DFT results

r2SCAN run on Heusler Ni₂HfGa finished: volumetric mass density = 11.15 g/cm3, energy relative to the most stable decomposition products = 55 meV/atom, cohesive energy E_c = 5.20 eV per atom, N(E_F) = 0.68 per eV per atom
r2SCAN run on Ga1 Ta2 (No. 136) finished: volumetric mass density = 14.29 g/cm3, energy relative to the most stable decomposition products = 32 meV/atom, cohesive energy E_c = 6.53 eV per atom, N(E_F) = 0.47 per eV per atom
r2SCAN run on Bi1 La12 Ni23 Rh36 (No. 187) finished: volumetric mass density = 9.86 g/cm3, energy relative to the most stable decomposition products = 22 meV/atom, cohesive energy E_c = 5.25 eV per atom, N(E_F) = 0.93 per eV per atom
r2SCAN run on Nd1 O4 Sb1 (No. 14) finished: volumetric mass density = 6.84 g/cm3, energy relative to the most stable decomposition products = -58 meV/atom
r2SCAN run on Ba8 Bi16 O47 S1 (No. 8) finished: volumetric mass density = 6.83 g/cm3, energy relative to the most stable decomposition products = 130 meV/atom, cohesive energy E_c = 4.07 eV per atom
r2SCAN+rVV10 run on Ga3 N20 O56 W1 (No. 1) finished: volumetric mass density = 2.68 g/cm3, energy relative to the most stable decomposition products = 53 meV/atom, cohesive energy E_c = 3.87 eV per atom
r2SCAN run on Ga3 Ni1 Zr3 (No. 12) finished: volumetric mass density = 7.22 g/cm3, energy relative to the most stable decomposition products = 37 meV/atom, cohesive energy E_c = 4.99 eV per atom, N(E_F) = 0.63 per eV per atom
r2SCAN run on Se1 Zr2 (No. 62) finished: volumetric mass density = 7.16 g/cm3, energy relative to the most stable decomposition products = 21 meV/atom, cohesive energy E_c = 5.67 eV per atom, N(E_F) = 0.63 per eV per atom
r2SCAN run on Mn1 Pd2 Sn1 (No. 225) finished: volumetric mass density = 9.84 g/cm3, energy relative to the most stable decomposition products = -5 meV/atom, cohesive energy E_c = 4.20 eV per atom, N(E_F) = 0.38 per eV per atom
r2SCAN run on In2 S2 Se1 (No. 141) finished: volumetric mass density = 5.02 g/cm3, energy relative to the most stable decomposition products = -4 meV/atom, cohesive energy E_c = 3.38 eV per atom
r2SCAN run on Cu5 Ni5 Y2 (No. 47) finished: volumetric mass density = 7.93 g/cm3, energy relative to the most stable decomposition products = 1 meV/atom, cohesive energy E_c = 4.50 eV per atom, N(E_F) = 0.56 per eV per atom
r2SCAN run on V3W5 (P4/mmm) finished: volumetric mass density = 15.03 g/cm3, energy relative to the most stable decomposition products = 2 meV/atom, cohesive energy E_c = 6.82 eV per atom, N(E_F) = 0.47 per eV per atom
r2SCAN+rVV10 run on Ca2Al2O5 (Ima2) finished: volumetric mass density = 3.53 g/cm3, energy relative to the most stable decomposition products = -4 meV/atom, cohesive energy E_c = 6.27 eV per atom; vs experiment: density = 3.48 g/cm³ (orthorhombic, prepared at 2500 MPa, X-ray density)
r2SCAN run on Co17 Ni12 (No. 217) finished: volumetric mass density = 9.02 g/cm3, energy relative to the most stable decomposition products = 100 meV/atom, cohesive energy E_c = 4.59 eV per atom, N(E_F) = 0.85 per eV per atom
r2SCAN run on As2 Ni4 Np1 (No. 136) finished: volumetric mass density = 10.41 g/cm3, energy relative to the most stable decomposition products = 14 meV/atom, cohesive energy E_c = 4.66 eV per atom, N(E_F) = 0.74 per eV per atom
r2SCAN run on margarosanite (Ca₂PbSi₃O₉) finished: volumetric mass density = 4.35 g/cm3, energy relative to the most stable decomposition products = -4 meV/atom, cohesive energy E_c = 6.08 eV per atom; vs experiment: density = 4.31 g/cm³ (margarosanite)
r2SCAN+U run on Li2 Ni1 O8 W2 (No. 2) finished: volumetric mass density = 7.04 g/cm3, energy relative to the most stable decomposition products = -9 meV/atom
r2SCAN+rVV10 run on Ba2 Bi1 Nb1 O6 (No. 148) finished: volumetric mass density = 7.15 g/cm3, energy relative to the most stable decomposition products = 18 meV/atom, cohesive energy E_c = 5.85 eV per atom
r2SCAN+rVV10 run on α-Ga4GeO8 (C2/m) finished: volumetric mass density = 5.69 g/cm3, energy relative to the most stable decomposition products = 8 meV/atom, cohesive energy E_c = 5.08 eV per atom
r2SCAN run on Ag2 F5 Pd1 (No. 15) finished: volumetric mass density = 6.05 g/cm3, energy relative to the most stable decomposition products = -3 meV/atom, cohesive energy E_c = 3.15 eV per atom
r2SCAN run on Ge7 Ni4 Ti4 (No. 139) finished: volumetric mass density = 7.41 g/cm3, energy relative to the most stable decomposition products = 83 meV/atom, cohesive energy E_c = 4.82 eV per atom, N(E_F) = 0.54 per eV per atom
r2SCAN+rVV10 run on Heusler Fe₂TiSi finished: volumetric mass density = 6.97 g/cm3, energy relative to the most stable decomposition products = -50 meV/atom, cohesive energy E_c = 5.45 eV per atom
r2SCAN+rVV10 run on Ba1 In2 Te4 (No. 66) finished: volumetric mass density = 5.49 g/cm3, energy relative to the most stable decomposition products = -55 meV/atom, cohesive energy E_c = 3.44 eV per atom
r2SCAN+rVV10 run on As2 Zn1 (No. 164) finished: volumetric mass density = 6.41 g/cm3, energy relative to the most stable decomposition products = 302 meV/atom, cohesive energy E_c = 2.50 eV per atom, N(E_F) = 0.35 per eV per atom; vs experiment: As2 Zn1 (monoclinic, P21/c): density = 4.94 g/cm³
r2SCAN run on SrCaSi (Pnma) finished: volumetric mass density = 2.85 g/cm3, energy relative to the most stable decomposition products = -20 meV/atom, cohesive energy E_c = 3.40 eV per atom
r2SCAN run on Al1 Cd1 S1 Sb1 (No. 160) finished: volumetric mass density = 4.46 g/cm3, energy relative to the most stable decomposition products = 19 meV/atom, cohesive energy E_c = 3.12 eV per atom
r2SCAN+rVV10 run on BaZrO3 (I4/mcm) finished: volumetric mass density = 6.23 g/cm3, energy relative to the most stable decomposition products = -54 meV/atom, cohesive energy E_c = 7.02 eV per atom; vs experiment: BaZrO3 (perovskite type, Pm-3m): density = 6.232 g/cm³ (X-ray cell volume)
r2SCAN run on MgCd4S5 (I-4) finished: volumetric mass density = 4.25 g/cm3, energy relative to the most stable decomposition products = 8 meV/atom, cohesive energy E_c = 3.05 eV per atom
r2SCAN run on O5 Pa1 Sb1 (No. 51) finished: volumetric mass density = 7.23 g/cm3, energy relative to the most stable decomposition products = 91 meV/atom, cohesive energy E_c = 5.87 eV per atom
r2SCAN+rVV10 run on As1 Hg1 Sb1 (No. 160) finished: volumetric mass density = 7.63 g/cm3, energy relative to the most stable decomposition products = 72 meV/atom, cohesive energy E_c = 2.12 eV per atom, N(E_F) = 0.17 per eV per atom
r2SCAN run on CsCdP (P4/nmm) finished: volumetric mass density = 5.10 g/cm3, energy relative to the most stable decomposition products = -59 meV/atom, cohesive energy E_c = 2.19 eV per atom
r2SCAN run on ordered Dy₂Te₁.₅S₁.₅ (No. 5), spin-paired calculation finished: volumetric mass density = 5.97 g/cm3